| compound | symmetry | theory | result |
|---|---|---|---|
| Ag16 As1 Ga15 S24 Te8 | P1 | r2SCANh | computed energy gap including spin-orbit interaction 1.85 eV; density 5.09 g/cc; signed distance to the hull of all other phases (positive above) 46 meV/atom |
| Ag16 Al15 S24 Sc1 Se8 | P1 | r2SCANh | computed energy gap including spin-orbit interaction 2.95 eV; density 4.18 g/cc; signed distance to the hull of all other phases (positive above) 15 meV/atom |
| Al16 As1 O48 Sb15 | R3 | HSE06 | computed energy gap including spin-orbit interaction 3.88 eV |
| La15 Mo8 O48 Y1 | Cm | HSE06 | computed energy gap including spin-orbit interaction 5.00 eV; density 5.31 g/cc; signed distance to the hull of all other phases (positive above) 64 meV/atom |